First-principles data

crystal, space group, case, functional, result
InGaSeS2, Cmc2_1, -, r²SCAN+rVV10, specific heat capacity at constant volume c_V (T = 298 K) 0.350 J/(g K)
MgCdGe2As4, I-4, -, r²SCAN+rVV10, F_vib including zero-point energy at 50 K 32 meV per atom; F_vib including zero-point energy at 100 K 27 meV per atom; F_vib including zero-point energy at 200 K 7 meV per atom; F_vib including zero-point energy at 298 K -23 meV per atom; F_vib including zero-point energy at 600 K -159 meV per atom; F_vib including zero-point energy at 1000 K -399 meV per atom
Tl2TeBr6, P4/mnc, negative charge carriers (e⁻), HSE06 + SOC, absolute Seebeck coefficient S(T = 300 K) at doping level N = 1e+18 cm⁻³ -486 uV/K; absolute Seebeck coefficient S(T = 300 K) at doping level N = 1e+19 cm⁻³ -292 uV/K; absolute Seebeck coefficient S(T = 300 K) at doping level N = 1e+20 cm⁻³ -126 uV/K; absolute Seebeck coefficient S(T = 300 K) at doping level N = 1e+21 cm⁻³ -47 uV/K
AgTi3S6, P-31c, -, DFT-r2SCAN, room-temperature resistivity 100 μΩ·cm
PdAlCr4S8, I-4m2, temp. 300 K, DFT-r2SCAN, frequency ω at which the normalized cumulative κ_L of 100 nm grains reaches 50% 77 cm⁻¹; frequency ω at which the normalized cumulative κ_L of 100 nm grains reaches 90% 206 cm⁻¹
CdZn3Se4, P-43m, -, DFT-r2SCAN, average energy of the polar longitudinal-optic modes 29 meV
aragonite-type strontium carbonate, -, -, DFT-r2SCAN, F_vib including zero-point energy at 50 K 97 meV per atom; F_vib including zero-point energy at 100 K 96 meV per atom; F_vib including zero-point energy at 200 K 85 meV per atom; F_vib including zero-point energy at 298 K 68 meV per atom; F_vib including zero-point energy at 600 K -15 meV per atom; F_vib including zero-point energy at 1000 K -175 meV per atom
rock-salt strontium polonide, -, hole transport, HSE06 + SOC, absolute Seebeck coefficient S(T = 300 K) at doping level N = 1e+18 cm⁻³ 410 uV/K; absolute Seebeck coefficient S(T = 300 K) at doping level N = 1e+19 cm⁻³ 219 uV/K; absolute Seebeck coefficient S(T = 300 K) at doping level N = 1e+20 cm⁻³ 72 uV/K